DFT results

With LAK on r2SCAN geometries, we obtain for an O atom (bonded to 3 In and 1 Zn; 3.99 Å from the defect) at interstitial H (charge -1; as H on metal; nearest metals In at 1.9 Å, In at 1.9 Å, In at 2.5 Å, In at 3.1 Å and In at 3.4 Å) in a-InZnO (In:Zn = 2:1) (remark: such values missed their lab check; a learned potential made the glass; the structure isn't a minimum in HSE06; usually not the lowest form at this charge; includes a lasting rearrangement of the glass; the sign means little, as η is near 1) an oxygen-17 quadrupolar coupling C_Q of 2.41 MHz.

Calculations on an O atom (neighbours Ga at 1.83 Å (which has 4 O), Ga at 1.89 Å (4 O), Ga at 1.98 Å (5 O); 2.41 Å from the defect) at interstitial H (charge -1; as H on metal; nearest metals Ga at 1.6 Å, Ga at 1.8 Å, Ga at 3.3 Å, Ga at 3.3 Å and Ga at 3.4 Å) in Ga2O3 in the amorphous state with LAK on r2SCAN geometries (remark: such values missed their lab check; a learned potential made the glass; usually not the lowest form at this charge) yield an oxygen-17 quadrupolar coupling C_Q of 4.61 MHz and an EFG tensor asymmetry of 0.58.